Simulation summary

When LuK2Te2Cl (No. 194) is calculated with r2SCAN+rVV10, the E_f is -1.80 eV per atom.

When Re3Ti3Si2B (No. 189) is calculated with r2SCAN, the E_f is -0.78 eV per atom.

When In2RaPo4 (No. 70) is calculated with r2SCAN, the E_f is -0.76 eV per atom.

We ran r2SCAN on Cd4Zr2O (No. 164) and found that its E_f is -0.79 eV per atom.

We ran r2SCAN on Co4B3P (No. 11) and found that its E_f is -0.28 eV per atom.

We ran HSE06 on Al2CaC2 (No. 164) and found that its E_f is -0.28 eV per atom.

When ammonium fluoride-III is calculated with r2SCAN+rVV10, the E_f is -0.96 eV per atom. Measurements on NH4F (solid, P63mc) find a formation enthalpy of -464 kJ/mol (298 K).

We ran r2SCAN0 on SrCa2F6 (P-3m1) and found that its E_f is -4.32 eV per atom.

When KLuSe2 (Fd-3m) is calculated with r2SCAN, the E_f is -1.94 eV per atom.

When Rb3VCl5 (P21/m) is calculated with r2SCAN+rVV10, the E_f is -2.11 eV per atom.

We ran PBE on WCu2O4 (No. 227) and found that its E_f is -1.33 eV per atom.

We ran PBE on LiNbO3-type lead nickelate and found that its E_f is -0.79 eV per atom.

We ran r2SCAN on Zr2Ge2N5 (No. 164) and found that its E_f is -0.89 eV per atom.

When SnP2Se2S4 (No. 1) is calculated with rev-vdW-DF2, the E_f is -0.25 eV per atom.

When iron oxyfluoride (No. 31) is calculated with PBEsol, the E_f is -1.69 eV per atom.

When PtIr3Er2Si4 (No. 115) is calculated with PBE, the E_f is -1.03 eV per atom.

When In2AgLiSe4 (No. 82) is calculated with r2SCAN, the E_f is -0.79 eV per atom.

When SrIBr (P4/nmm) is calculated with HSEsol, the E_f is -2.10 eV per atom.

We ran r2SCAN+rVV10 on Pt2PdNiS4 (No. 65) and found that its E_f is -0.47 eV per atom.

When ScAgSn (P-62m) is calculated with r2SCAN, the E_f is -0.49 eV per atom.

When IrNdSi (No. 198) is calculated with PBE, the E_f is -0.94 eV per atom.

When Cs2SF6 (No. 160) (no spin) is calculated with r2SCAN, the E_f is -2.25 eV per atom.

We ran r2SCAN on Ni3In3Ga4 (Im-3m) and found that its E_f is -0.23 eV per atom.

We ran r2SCAN on diaspore-type FeOHF and found that its E_f is -1.60 eV per atom.